First-principles data

Task: estimate the PET-MAD-S 1.6 (machine-learned potential) result for SnPtS2Se2 (space group P2/m) (remark: doubtful: it includes the strain energy of another functional's geometry).
Answer: heat of formation -0.5 eV/atom

Task: estimate the PBEsol result for LiAgCuTe2 (space group C2/m).
Answer: heat of formation -0.1 eV/atom

Task: estimate the AM05 result for TaNiSi2 (space group Pmn21).
Answer: heat of formation -0.5 eV/atom

Task: estimate the SevenNet-0 (machine-learned potential) result for WAsBr (space group P-6m2) (remark: doubtful: it includes the strain energy of another functional's geometry).
Answer: heat of formation 0.0 eV/atom

Q: What does PBE+U give for LiEuRh (space group Pnma)?
A: The heat of formation is -0.2 eV/atom.

Q: What does PBE+U give for MgFe11O16 (space group Pmm2)?
A: The heat of formation is -1.8 eV/atom.

Q: What does SevenNet-0 (machine-learned potential) give for Pt2MnGa (space group Fm-3m)?
A: The heat of formation is -0.5 eV/atom.

Task: estimate the PBEsol result for Cd3Zn3C2Te2 (space group Cmm2) (remark: doubtful: it includes the strain energy of another functional's geometry).
Answer: heat of formation 0.5 eV/atom

Q: What does PBEsol give for PbGeSi6 (space group P3m1) (remark: doubtful: it includes the strain energy of another functional's geometry)?
A: The heat of formation is 0.2 eV/atom.

Task: estimate the LDA result for Hf2SSe3 (space group P-3m1) (P-3m1-ordered, unlike-pair fraction 12%) (remark: doubtful: it includes the strain energy of another functional's geometry).
Answer: heat of formation -1.5 eV/atom

Task: estimate the SevenNet-0 (machine-learned potential) result for Ba2LiInO4 (space group P4/mmm).
Answer: heat of formation -2.1 eV/atom

Q: What does PET-MAD-S 1.6 (machine-learned potential) give for Ti3Ge2Si (space group P63/mmc)?
A: The heat of formation is -0.5 eV/atom.

Task: estimate the PBE result for AsTe (space group P63/mmc) (started as NiAs type).
Answer: heat of formation 0.2 eV/atom

Task: estimate the PBE result for Hf2GeSiS2 (space group P-4m2).
Answer: heat of formation -1.1 eV/atom

Q: What does PBE give for SnGeBi2Te5 (space group P1) (P1-ordered, unlike-pair fraction 56%)?
A: The heat of formation is -0.2 eV/atom.

Q: What does PET-OMat-S (machine-learned potential) give for Ru3Co2NiCu2 (space group C222)?
A: The heat of formation is 0.2 eV/atom.